Computed values

## Pt₂Pd₂GeSi₃ (Pm, no. 6), ε_biax = -0.8% in the (001) plane
vdW-DF-cx results
density of states within about 0.2 eV of the Fermi level: 0.280 states/eV per atom

## rock-salt HfN
WC results
density of states within about 0.2 eV of the Fermi level: 0.305 states/eV per atom
mean Fermi velocity: 10.87 10⁵ m/s

## CdCuO2 (R3m), +1% uniaxial strain along [0001]
optB86b-vdW results
density of states within about 0.2 eV of the Fermi level: 0.783 states/eV per atom
mean Fermi velocity: 1.961 10⁵ m/s
largest spin moment on one atom: 0.000 μB
energy relative to the unstrained cell: 0.326 meV/atom
uniaxial stress, positive in tension: 1.017 GPa

## B2 MgSc (Pm-3m, no. 221), -0.8% uniaxial deformation along [110]
DFT-r2SCAN results
density of states within about 0.2 eV of the Fermi level: 1.066 states/eV per atom
mean Fermi velocity: 3.681 10⁵ m/s
energy relative to the unstrained cell: 0.347 meV/atom
uniaxial stress, positive in tension: -0.589 GPa

## Au₄CuIn₂Sn (Pmm2, no. 25), under 16 GPa pressure
DFT (LDA) results
density of states within about 0.2 eV of the Fermi level: 0.302 states/eV per atom

## NiOCl, 2D sheet, constrained to the CrOCl lattice
DFT-PBEsol results
density of states within about 0.2 eV of the Fermi level: 0.771 states/eV per atom

## TiSe₂ (Fm-3m, no. 225), under 2 GPa pressure
DFT-PBEsol results
density of states within about 0.2 eV of the Fermi level: 1.060 states/eV per atom
mean Fermi velocity: 2.476 10⁵ m/s
spin polarisation near the Fermi level: 79.15 %
largest spin moment on one atom: 0.340 μB

## ZrNbN₂ (P4/mmm, no. 123), ε_biax = +3.6% in the (001) plane
AM05 results
density of states within about 0.2 eV of the Fermi level: 0.489 states/eV per atom

## CoAgAl₂ (P4/mmm, no. 123), ε_biax = -2% in the (001) plane
WC results
density of states within about 0.2 eV of the Fermi level: 0.353 states/eV per atom
spin polarisation near the Fermi level: 19.76 %
largest spin moment on one atom: 0.457 μB

## TaW3N4 (Amm2), +2% biaxial strain in the (001) plane, other dimensions held
DFT-PBE results
density of states within about 0.2 eV of the Fermi level: 0.502 states/eV per atom
energy relative to the unstrained cell: 21.90 meV/atom
mean in-plane stress, positive in tension: 16.11 GPa

## CaTaNb₂O₆ (Amm2, no. 38)
DFT-PBEsol results
density of states within about 0.2 eV of the Fermi level: 0.306 states/eV per atom

## rutile PtO2 (P42/mnm)
DFT-PBE results
density of states within about 0.2 eV of the Fermi level: 0.477 states/eV per atom